Computed values

crystal  functional  d_min(Al–Rh), adsorbate Al to surface Rh [Å]  minimum Al-Al bond length between adsorbate and surface [Å]  d_min(C–Rh), adsorbate C to surface Rh [Å]  d_min(C–Al), adsorbate C to surface Al [Å]  longest Al-C bond length in the adsorbate [Å]  length of the longest C-C bond within the adsorbed species [Å]
Al(C2H5)2Cp adsorbed on Al/Rh-terminated RhAl(110)  rev-vdW-DF2  2.50  2.61  2.25  2.29  2.27  1.53